[RPBE] Si diffusion along the coincidence interface of Rh(111) with Ta-terminated WC-type TaN(0001), matched at 16:13 surface cells, rotated by 13.9°, TaN strained by 1.5% and 1.5% (remark: the same calculation in r2SCAN missed its lab check; an idealized interface; may depend on the cell's width; metastable, as the host can rebuild around the defect): energy of the Si_Rh–v_Rh pair above the most favourable Si configuration there = 1.03 eV